Computed values

| compound | symmetry | system | functional | remark | result |
|---|---|---|---|---|---|
| 2H-TaSe2 | - | Hf_Ta, site fraction 1/8 | DFT (LDA) | doubtful: it includes the strain energy of another functional's geometry | substitution energy E_sub -0.6 eV |
| Ag3AsS4 | Pmn21, no. 31 | Sb_Ag (site 1 of 2), site fraction 1/12 | B1WC | - | calculated widest gap in the density of states around EF 1.849 eV; calculated occupied-unoccupied gap 1.849 eV |